DFT results

- bismuth sulphide (Bi₂S₃), sheet, lattice parameters set to Bi₂Se₃ values: DFT-PBE VBM depth below vacuum 6.53 eV
- WSeTe, sheet: DFT-PBE (remark: doubtful) VBM depth below vacuum 5.28 eV
- MoSeTe, sheet, -2.4% biaxial strain in its plane: HSE06@PBE (remark: doubtful) VBM depth below vacuum 5.56 eV
- bismuth(III) chloride (BiCl₃), sheet, in-plane uniaxial ε = +1.6%, ⊥ shortest lattice translation: DFT-PBE VBM depth below vacuum 7.78 eV
- ordered Hg₀.₅Zn₀.₅Cl₂, sheet: DFT-HSE06 VBM depth below vacuum 8.40 eV
- lead cadmium bromide PbCdBr₄, sheet: DFT-HSE06 VBM depth below vacuum 7.33 eV
- Sn₃PbS₂Se₂, sheet: PBE0@PBE (remark: doubtful) VBM depth below vacuum 5.04 eV
- CrGaS2Cl2, sheet: DFT-HSE06 (remark: doubtful) VBM depth below vacuum 6.92 eV
- InTe, sheet: PBE+D2 VBM depth below vacuum 5.43 eV
- In3Al2GaSe6, sheet, +2.25% uniaxial strain along a shortest lattice vector, other dimensions held: DFT-PBE (remark: doubtful) VBM depth below vacuum 6.08 eV
- ordered WTe₁.₅S₀.₅, sheet, both in-plane lattice constants changed by +3%: DFT-r2SCAN (remark: doubtful) VBM depth below vacuum 5.28 eV
- Sb4S3Se3, sheet: DFT-PBEsol (remark: doubtful) VBM depth below vacuum 5.47 eV